DFT results

formula, case, theory, remark, log10 of the uptake selectivity for W(110) over Si3N4 (ratio of rates) at 150 °C, log10 of the uptake selectivity for W(110) over Si3N4 (ratio of rates) at 250 °C, log10 of the uptake selectivity for W(110) over Si3N4 (ratio of rates) at 350 °C
bare W(110) versus amorphous Si3N4 with 4.3 NH2 and 4.3 NH per nm², "initial uptake of bis(ethylbenzene)molybdenum after the inhibitor butanal (100 Pa; a layer with a one-molecule gap in each cell wherever it stays), precursor at 10 Pa", transition-state theory on r2SCAN+rVV10 (no better than guessing on published processes), "this method missed its lab check on sticking probabilities; first steps on ideal surfaces, not a film's selectivity; one patch of a glass that a learned potential made; the slab has a lower form; this approach missed its lab check on selectivity; uptake on Si3N4 is rough; uptake on W(110) may be too high", 18.1, 15.2, 12.9